DFT results

The etch step *WOCl + *Cl → WOCl2(g) (the W is an adatom, and takes Cl from the terrace) on W(110) with 5.3×10¹⁴ cm⁻² Cl adsorbed on the terrace (1.13 nm² surface cell) was studied in r²SCAN+rVV10 (remark: not checked against measurements), where its reaction energy (to the adsorbed products, before desorption) equals 0.68 eV and its reaction energy (to the adsorbed product in its lowest form found) equals 0.16 eV.